{"compound": "Ag2CdSnS4", "space_group": "Pmn2_1", "method": "r2SCAN+rVV10", "rms vibrational amplitude of silver along a single axis at T = 298 K [Å]": 0.200, "rms vibrational amplitude of cadmium along a single axis at T = 298 K [Å]": 0.155, "rms vibrational amplitude of tin along a single axis at T = 298 K [Å]": 0.121, "rms vibrational amplitude of sulfur along a single axis at T = 298 K [Å]": 0.144}
{"compound": "alpha-YSF", "space_group": "P4/nmm", "method": "r2SCAN", "rms vibrational amplitude of yttrium along a single axis at T = 298 K [Å]": 0.071, "rms vibrational amplitude of sulfur along a single axis at T = 298 K [Å]": 0.074, "rms vibrational amplitude of fluorine along a single axis at T = 298 K [Å]": 0.088}
{"compound": "Ca2Mg5Si8O22F2", "space_group": "C2/m", "method": "r2SCAN", "rms vibrational amplitude of calcium along a single axis at T = 298 K [Å]": 0.087, "rms vibrational amplitude of magnesium along a single axis at T = 298 K [Å]": 0.072, "rms vibrational amplitude of silicon along a single axis at T = 298 K [Å]": 0.063, "rms vibrational amplitude of oxygen along a single axis at T = 298 K [Å]": 0.079, "rms vibrational amplitude of fluorine along a single axis at T = 298 K [Å]": 0.084}
{"compound": "Ti2GaN", "space_group": "P63/mmc", "method": "r2SCAN", "rms vibrational amplitude of titanium along a single axis at T = 298 K [Å]": 0.056, "rms vibrational amplitude of gallium along a single axis at T = 298 K [Å]": 0.083, "rms vibrational amplitude of nitrogen along a single axis at T = 298 K [Å]": 0.060}